Simulation summary

the xenon–tantalum neutral-atom pair in isolation (lowest state found, impact parameter b = 0, vs. E$_{cm}$) was studied in scalar-relativistic PBE0 (remark: not checked against measurements), where its distance of closest approach (at 300 eV) equals 1.012 Å, its distance of closest approach (at 1000 eV) equals 0.751 Å and its distance of closest approach (at 3000 eV) equals 0.553 Å.
the hydrogen–rhodium neutral-atom pair in isolation (lowest state found, impact parameter b = 0, vs. E$_{cm}$) was studied in scalar-relativistic ωB97M-V (remark: not checked against measurements), where its distance of closest approach (at 1 eV) equals 1.074 Å, its distance of closest approach (at 3 eV) equals 1.009 Å, its distance of closest approach (at 10 eV) equals 0.873 Å, its distance of closest approach (at 30 eV) equals 0.704 Å, its distance of closest approach (at 100 eV) equals 0.509 Å and its distance of closest approach (at 300 eV) equals 0.3433 Å.
Within scalar-relativistic MP2, an isolated pair of neutral F and Ge atoms (lowest electronic state found, head-on collision, by centre-of-mass energy) (remark: not checked against measurements) is found to have a distance of closest approach (at 1 eV) of 1.301 Å, a distance of closest approach (at 3 eV) of 1.261 Å, a distance of closest approach (at 10 eV) of 1.167 Å, a distance of closest approach (at 30 eV) of 1.028 Å, a distance of closest approach (at 100 eV) of 0.829 Å and a distance of closest approach (at 300 eV) of 0.615 Å.
the sulfur–calcium neutral-atom pair in isolation (lowest state found, impact parameter b = 0, vs. E$_{cm}$) was studied in scalar-relativistic PBE0 (remark: not checked against measurements), where its distance of closest approach (at 1000 eV) equals 0.4492 Å and its distance of closest approach (at 3000 eV) equals 0.2907 Å.
Within scalar-relativistic LDA, the sulfur–iridium neutral-atom pair in isolation (lowest state found, impact parameter b = 0, vs. E$_{cm}$) (remark: not checked against measurements; lacks spin-orbit coupling, which matters here) is found to have a distance of closest approach (at 1 eV) of 1.545 Å, a distance of closest approach (at 3 eV) of 1.507 Å, a distance of closest approach (at 10 eV) of 1.410 Å, a distance of closest approach (at 30 eV) of 1.257 Å and a distance of closest approach (at 100 eV) of 1.037 Å.
the oxygen–ruthenium neutral-atom pair in isolation (lowest state found, impact parameter b = 0, vs. E$_{cm}$) was studied in scalar-relativistic LDA (remark: not checked against measurements), where its distance of closest approach (at 1 eV) equals 1.242 Å, its distance of closest approach (at 3 eV) equals 1.210 Å, its distance of closest approach (at 10 eV) equals 1.129 Å, its distance of closest approach (at 30 eV) equals 0.999 Å, its distance of closest approach (at 100 eV) equals 0.814 Å and its distance of closest approach (at 300 eV) equals 0.639 Å.
the argon–hafnium neutral-atom pair in isolation (lowest state found, impact parameter b = 0, vs. E$_{cm}$) was studied in scalar-relativistic LDA (remark: not checked against measurements; lacks spin-orbit coupling, which matters here), where its distance of closest approach (at 1 eV) equals 2.185 Å, its distance of closest approach (at 3 eV) equals 1.945 Å, its distance of closest approach (at 10 eV) equals 1.655 Å, its distance of closest approach (at 30 eV) equals 1.376 Å and its distance of closest approach (at 100 eV) equals 1.076 Å.
the carbon–xenon neutral-atom pair in isolation (lowest state found, impact parameter b = 0, vs. E$_{cm}$) was studied in scalar-relativistic CCSD(T) (remark: not checked against measurements), where its distance of closest approach (at 1 eV) equals 1.951 Å, its distance of closest approach (at 3 eV) equals 1.716 Å, its distance of closest approach (at 10 eV) equals 1.449 Å, its distance of closest approach (at 30 eV) equals 1.203 Å, its distance of closest approach (at 100 eV) equals 0.922 Å and its distance of closest approach (at 300 eV) equals 0.663 Å.
the chromium–tantalum neutral-atom pair in isolation (lowest state found, impact parameter b = 0, vs. E$_{cm}$) was studied in scalar-relativistic CCSD(T) (remark: not checked against measurements; lacks spin-orbit coupling, which matters here), where its distance of closest approach (at 30 eV) equals 1.242 Å and its distance of closest approach (at 100 eV) equals 1.031 Å.
the aluminum–cadmium neutral-atom pair in isolation (lowest state found, impact parameter b = 0, vs. E$_{cm}$) was studied in scalar-relativistic MP2 (remark: not checked against measurements), where its distance of closest approach (at 1000 eV) equals 0.528 Å and its distance of closest approach (at 3000 eV) equals 0.3575 Å.
the bromine–tungsten neutral-atom pair in isolation (lowest state found, impact parameter b = 0, vs. E$_{cm}$) was studied in scalar-relativistic PBE0 (remark: not checked against measurements; lacks spin-orbit coupling, which matters here), where its distance of closest approach (at 1 eV) equals 1.868 Å, its distance of closest approach (at 3 eV) equals 1.799 Å, its distance of closest approach (at 10 eV) equals 1.642 Å, its distance of closest approach (at 30 eV) equals 1.434 Å and its distance of closest approach (at 100 eV) equals 1.166 Å.
the beryllium–tantalum neutral-atom pair in isolation (lowest state found, impact parameter b = 0, vs. E$_{cm}$) was studied in scalar-relativistic PBE0 (remark: not checked against measurements; lacks spin-orbit coupling, which matters here), where its distance of closest approach (at 1 eV) equals 1.763 Å, its distance of closest approach (at 3 eV) equals 1.575 Å, its distance of closest approach (at 10 eV) equals 1.295 Å, its distance of closest approach (at 30 eV) equals 1.039 Å and its distance of closest approach (at 100 eV) equals 0.791 Å.
Within scalar-relativistic MP2, an isolated pair of neutral Be and Tc atoms (lowest electronic state found, head-on collision, by centre-of-mass energy) (remark: not checked against measurements) is found to have a distance of closest approach (at 1 eV) of 1.628 Å, a distance of closest approach (at 3 eV) of 1.455 Å, a distance of closest approach (at 10 eV) of 1.229 Å, a distance of closest approach (at 30 eV) of 1.000 Å, a distance of closest approach (at 100 eV) of 0.758 Å and a distance of closest approach (at 300 eV) of 0.543 Å.
the sodium–germanium neutral-atom pair in isolation (lowest state found, impact parameter b = 0, vs. E$_{cm}$) was studied in scalar-relativistic Hartree-Fock (remark: not checked against measurements), where its distance of closest approach (at 1000 eV) equals 0.444 Å and its distance of closest approach (at 3000 eV) equals 0.2923 Å.
the titanium–molybdenum neutral-atom pair in isolation (lowest state found, impact parameter b = 0, vs. E$_{cm}$) was studied in scalar-relativistic ωB97M-V (remark: not checked against measurements), where its distance of closest approach (at 1 eV) equals 1.619 Å, its distance of closest approach (at 3 eV) equals 1.534 Å, its distance of closest approach (at 10 eV) equals 1.394 Å, its distance of closest approach (at 30 eV) equals 1.225 Å, its distance of closest approach (at 100 eV) equals 1.004 Å and its distance of closest approach (at 300 eV) equals 0.800 Å.
an isolated pair of neutral H and Sr atoms (lowest electronic state found, head-on collision, by centre-of-mass energy) was studied in scalar-relativistic PBE0 (remark: not checked against measurements), where its distance of closest approach (at 1 eV) equals 1.432 Å, its distance of closest approach (at 3 eV) equals 1.294 Å, its distance of closest approach (at 10 eV) equals 1.039 Å, its distance of closest approach (at 30 eV) equals 0.771 Å, its distance of closest approach (at 100 eV) equals 0.516 Å and its distance of closest approach (at 300 eV) equals 0.3204 Å.